DFT results

With r2SCAN+rVV10 and r2SCAN, we obtain for F2NiS6 in C2/m, #12 an electron Fröhlich coupling constant of 0.982, an electron polaron binding energy Ep of 25 meV, a polaronic electron mass of 1.5 m₀ and an average LO phonon energy of 26 meV.

Calculations on CdMgS2 in P-4m2, #115 with r2SCAN meta-GGA yield an electron Fröhlich coupling constant of 0.790, an electron polaron binding energy Ep of 33 meV, a polaronic electron mass of 0.28 m₀, a hole polaron coupling constant (Froehlich alpha) of 1.72, a hole polaron binding energy of 74 meV and an average LO phonon energy of 42 meV.

With r2SCAN meta-GGA, we obtain for CaMgO6Si2 in C2/c, #15 an electron Fröhlich coupling constant of 2.36, an electron polaron binding energy Ep of 170 meV, a polaronic electron mass of 0.77 m₀ and an average LO phonon energy of 70 meV.

With r2SCAN+rVV10 and r2SCAN, we obtain for Ba2BiMgSb in Cmc2_1, #36 an electron Fröhlich coupling constant of 0.783, an electron polaron binding energy Ep of 13 meV, a polaronic electron mass of 0.41 m₀, a hole polaron coupling constant (Froehlich alpha) of 0.813, a hole polaron binding energy of 14 meV and a polaronic hole mass of 0.47 m₀.

Calculations on RhSSb in P2_13, #198 with r2SCAN meta-GGA yield an electron Fröhlich coupling constant of 0.410, an electron polaron binding energy Ep of 12 meV, a polaronic electron mass of 2.2 m₀, a hole polaron coupling constant (Froehlich alpha) of 0.183, a hole polaron binding energy of 5.2 meV and a polaronic hole mass of 0.44 m₀.

With r2SCAN meta-GGA, we obtain for FeGeMnTa in F-43m, #216 an electron Fröhlich coupling constant of 0.221, an electron polaron binding energy Ep of 9.4 meV, a polaronic electron mass of 0.38 m₀, a hole polaron coupling constant (Froehlich alpha) of 0.269, a hole polaron binding energy of 11 meV and a polaronic hole mass of 0.64 m₀.

Calculations on Cd2ClP3 in C2/c, #15 with r2SCAN meta-GGA yield an electron Fröhlich coupling constant of 0.951, an electron polaron binding energy Ep of 18 meV, a polaronic electron mass of 0.43 m₀, a hole polaron coupling constant (Froehlich alpha) of 1.13, a hole polaron binding energy of 21 meV and a polaronic hole mass of 0.62 m₀.

Calculations on LiHgPO4 in P-421m with r2SCAN meta-GGA yield an electron Fröhlich coupling constant of 2.19, an electron polaron binding energy Ep of 109 meV, a polaronic electron mass of 0.64 m₀, a hole polaron coupling constant (Froehlich alpha) of 5.35, a hole polaron binding energy of 279 meV and an average LO phonon energy of 48 meV.